orthorhombic Sr3Ni2As3 [No. 63] by DFT-r2SCAN -> plasma frequency 1.79 eV, rms Fermi velocity 2.90 ×10⁵ m/s, resistivity times mean free path 51.5 ×10⁻¹⁶ Ω m², lowest plasma frequency 0.70 eV, highest plasma frequency 2.90 eV, resistivity times mean free path along best axis 22.2 ×10⁻¹⁶ Ω m²